Calculated properties

Within EAM (force field), Ni4TaTi [F-43m, no. 216] is found to have an arithmetic mean of the Voigt and Reuss shear moduli of 70.30 GPa, an aggregate Young's modulus Y (VRH) of 184.7 GPa, an elastic constant C11 of 241.0 GPa, an elastic constant C12 of 126.9 GPa and an elastic constant C44 of 80.84 GPa. B2 RuZr [Pm-3m, no. 221] (under biaxial strain of +2.4% in the (001) plane, other dimensions fixed) was studied in PET-OMAD-S (machine-learned potential) (remark: without LO-TO splitting), where its highest phonon wavenumber at q = 0 (without LO–TO splitting) equals 160 cm^-1. Within revPBE, AuPd [R-3m, no. 166] (+0.75% equibiaxial strain in (0001)) is found to have a mean atomic volume of 17.1 Å³/atom. 2H-tungsten(IV) selenide (under biaxial strain of +1% in the (0001) plane, other dimensions fixed) was studied in SevenNet-l3i5+D3(BJ) (machine-learned potential), where its strain energy equals 2.823 meV atom⁻¹ and its avg. in-plane stress (+ = tension) equals 2.219 GPa. A 2D slab of In2SeS (under an in-plane biaxial strain of +1%) was studied in PBE, where its m_e* equals 0.21 mₑ. Within r2SCAN, HfFe2SrO6 [R32, no. 155] (at the lattice parameters of SrAl2HfO6) is found to have a D(E) averaged from about 0.2 eV below to about 0.2 eV above E_F of 0.428 states/eV per atom, a spin polarization near the Fermi level of -48.33 % and a highest spin magnetic moment among all atomic sites of 3.525 μB. Within r2SCAN, In4S3Se3 [R32, no. 155] (under biaxial strain of -3.6% in the (10-10) plane, other dimensions fixed) is found to have a strain energy of 34.22 meV atom⁻¹ and an avg. in-plane stress (+ = tension) of -6.865 GPa. Zn2HgMgTe4 [P-4m2, no. 115] was studied in HSE06, where its calculated direct gap E_g,dir equals 1.453 eV. HgLi2SiTe4 [I-42m, no. 121] was studied in r2SCAN (remark: doubtful), where its directionally averaged hole effective mass (harmonic mean) equals 1.014 mₑ. Within PBEsol, Cd6S2Se3Te [P31m, no. 157] is found to have a formation energy per atom of -0.54 eV/atom. Within WC, NbLi2SbO6 [R-3, no. 148] is found to have a m_e* of 0.70 mₑ. Within PET-OMat-S (machine-learned potential), Ca2MgZnN2I2 [Cmm2] (remark: without LO-TO splitting) is found to have a highest phonon wavenumber at q = 0 (without LO–TO splitting) of 544 cm^-1.